Within r²SCAN, Rb2LiIrI5Br (Cm) is found to have a Br–neighbour distance averaged over the 2 closest atoms of 2.564 Å and an I–neighbour distance averaged over the 2 closest atoms of 2.839 Å.

NbOBr₂ (C2) was studied in r2SCAN+D3(BJ), where its Br–neighbour distance averaged over the 2 closest atoms equals 2.632 Å.